compound  space group  theory  mean electron mass [m_e]
O$_3$PbZr  P4mm  r2SCAN  0.34
Al$_2$O$_6$ScY  P2$_1$/c  PBEsol  0.47
GaN$_5$Sc$_4$  C2/m  WC  0.30
Al$_2$GaInO$_6$  R3  revPBE  0.28